r2SCAN + T-matrix and Boltzmann transport run on zincblende gallium phosphide, phosphorus-site hydrogen (H_P), q = +2, H relaxed off-site, no electron–phonon scattering, defect density 1e20 cm⁻³, T = 300 K, relaxation time approximation (remark: this method missed its lab check on dopants that give free carriers; the defect's scattering is probably a little low; rough, as an atom is too loosely held to be harmonic) finished: phonon frequency (below which 50% of the heat is carried) = 1.1 THz, phonon mean free path (below which 50% of the heat is carried) = 520 nm